First-principles data

ordered InSe0.25S0.75 (Pm-3m, no. 221)
functional: PET-MAD-S 1.6 (machine-learned potential)
Debye temperature from elastic wave velocities: 238.8 K

ordered CdSe0.25S0.75 (P-43m, no. 215)
functional: PBEsol
Debye temperature from elastic wave velocities: 209.3 K

Gd8O8SeS3 (P-3m1, no. 164)
functional: SevenNet-l3i5 (machine-learned potential)
Debye temperature from elastic wave velocities: 336.9 K

Sr2HgBi2 (Ibam, no. 72)
functional: MACE-MPA-0 (machine-learned potential)
Debye temperature from elastic wave velocities: 112.4 K

ordered Hf0.25Zr0.75Si0.75Ge0.25 (Pm, no. 6)
functional: PET-OMAD-S (machine-learned potential)
Debye temperature from elastic wave velocities: 433.5 K

In2PN (P-4m2, no. 115)
functional: PBE
Debye temperature from elastic wave velocities: 309.4 K

SnSi5 (P2/m)
functional: PBEsol
remark: doubtful
Debye temperature from elastic wave velocities: 464.2 K

ordered PtGe0.5Si0.5 (P4mm, no. 99)
functional: PBEsol
Debye temperature from elastic wave velocities: 306.8 K

ZrWO4 (Pc, no. 7)
functional: SevenNet-0 (machine-learned potential)
Debye temperature from elastic wave velocities: 345.6 K

Nb3VO8 (Immm, no. 71)
functional: SevenNet-0 (machine-learned potential)
Debye temperature from elastic wave velocities: 466.7 K

Mg3Ag (Immm, no. 71)
functional: MACE-MPA-0 (machine-learned potential)
Debye temperature from elastic wave velocities: 252.3 K

RuC2 (Pmmn)
functional: PBEsol
Debye temperature from elastic wave velocities: 568.9 K

Ba2SrCl6 (P-62m, no. 189)
functional: MACE-MPA-0 (machine-learned potential)
Debye temperature from elastic wave velocities: 214.8 K

ordered InAl0.75Ga0.25O3 (R3, no. 146)
functional: MACE-MPA-0 (machine-learned potential)
Debye temperature from elastic wave velocities: 561.1 K

InGa3AsPSb2 (Cm)
functional: PBEsol
remark: doubtful
Debye temperature from elastic wave velocities: 275.5 K

Cs2HfTiBr6 (P-3m1)
functional: PET-OMat-S (machine-learned potential)
Debye temperature from elastic wave velocities: 127.4 K

YSc2AlN4 (Cm, no. 8)
functional: PBEsol
Debye temperature from elastic wave velocities: 741.7 K

Cd4SO3 (Pm-3m, no. 221)
functional: LDA
Debye temperature from elastic wave velocities: 361.8 K

ordered Mg2Si0.5Ge0.5 (P4/mmm, no. 123)
functional: LDA
Debye temperature from elastic wave velocities: 512.4 K

ordered In0.25Ga0.75As0.75Sb0.25 (Cm, no. 8)
functional: MACE-MPA-0 (machine-learned potential)
Debye temperature from elastic wave velocities: 246.7 K

Nb6SiC2N3 (Amm2, no. 38)
functional: PET-MAD-S 1.6 (machine-learned potential)
Debye temperature from elastic wave velocities: 595.4 K

PdNiGe (Amm2, no. 38)
functional: PBE
Debye temperature from elastic wave velocities: 294.1 K

Ba2YScSe5 (Cmc21, no. 36)
functional: PET-MAD-S 1.6 (machine-learned potential)
Debye temperature from elastic wave velocities: 230.1 K

ordered Mg0.2Cd0.8O (Cm, no. 8)
functional: SevenNet-0 (machine-learned potential)
Debye temperature from elastic wave velocities: 266.7 K

ordered In0.8Al0.2P0.4As0.6 (C2, no. 5)
functional: PET-OMAD-S (machine-learned potential)
Debye temperature from elastic wave velocities: 269.7 K

ordered Zn0.75Cd0.25S (P-43m, no. 215)
functional: PET-OMat-S (machine-learned potential)
Debye temperature from elastic wave velocities: 314.8 K

Ga3BNP3 (Amm2, no. 38)
functional: MACE-MPA-0 (machine-learned potential)
Debye temperature from elastic wave velocities: 384.2 K

KH2P (P21/m, no. 11)
functional: MACE-MPA-0+D3(BJ) (machine-learned potential)
Debye temperature from elastic wave velocities: 278.9 K

GaAl2N3 (Cmc21, no. 36)
functional: PBEsol
Debye temperature from elastic wave velocities: 776.3 K

Cs4F2ICl (P4/m, no. 83)
functional: SevenNet-l3i5 (machine-learned potential)
Debye temperature from elastic wave velocities: 116.2 K

ordered NaTa0.5Nb0.5O3 (R3, no. 146)
functional: PBEsol
Debye temperature from elastic wave velocities: 499.0 K

Pb6SeS5 (C2/m, no. 12)
functional: PBE
Debye temperature from elastic wave velocities: 217.9 K